Simulation summary

We ran PBEsol on Ta$_{5}$V (No. 123) (-3% uniaxial deformation along [110]) (remark: without LO-TO splitting) and found that its maximum zone-center phonon frequency (no LO-TO splitting) is 215 cm⁻¹. When MoNiAl (No. 74) is calculated with PET-OMat-S (machine-learned potential) (remark: without LO-TO splitting), the maximum zone-center phonon frequency (no LO-TO splitting) is 567 cm⁻¹. We ran PBEsol on AgGaSe2O8 (C2/m) (-2% biaxial strain in the (001) plane) (remark: without LO-TO splitting) and found that its maximum zone-center phonon frequency (no LO-TO splitting) is 921 cm⁻¹. We ran HSE03 on Y$_{3}$PtNi$_{2}$ (No. 123) (remark: without LO-TO splitting) and found that its maximum zone-center phonon frequency (no LO-TO splitting) is 178 cm⁻¹. We ran r2SCAN+D3(BJ) on W$_{2}$Ti$_{2}$S$_{7}$Se (No. 156) ((0001) biaxial strain, ε = +1.5%) (remark: without LO-TO splitting) and found that its maximum zone-center phonon frequency (no LO-TO splitting) is 420 cm⁻¹. We ran rVV10 on Al$_{2}$SeSBr$_{2}$ (No. 2) (remark: doubtful: it relaxed to a cell whose proportions differ from the given one's by over 8%; without LO-TO splitting) and found that its maximum zone-center phonon frequency (no LO-TO splitting) is 468 cm⁻¹. When LaPd$_{2}$Si (No. 166) (in the LaPd$_{2}$Ga lattice) is calculated with optB88-vdW (remark: without LO-TO splitting), the maximum zone-center phonon frequency (no LO-TO splitting) is 231 cm⁻¹. We ran PET-MAD-S 1.6 (machine-learned potential) on Ta$_{2}$HfMoP$_{4}$ (No. 156) (remark: without LO-TO splitting) and found that its maximum zone-center phonon frequency (no LO-TO splitting) is 403 cm⁻¹. We ran r2SCAN on Sr2SnO2SeS (Cm) (remark: without LO-TO splitting) and found that its maximum zone-center phonon frequency (no LO-TO splitting) is 596 cm⁻¹. We ran HSE06 on CdSc$_{3}$O (No. 221) (remark: without LO-TO splitting) and found that its maximum zone-center phonon frequency (no LO-TO splitting) is 445 cm⁻¹. When Zr$_{3}$STe$_{5}$ (No. 156) is calculated with rVV10 (remark: without LO-TO splitting), the maximum zone-center phonon frequency (no LO-TO splitting) is 261 cm⁻¹. We ran PBEsol on B20 PdAl (shear strain of +2.25% between the [110] and [001] directions) (remark: without LO-TO splitting) and found that its maximum zone-center phonon frequency (no LO-TO splitting) is 348 cm⁻¹.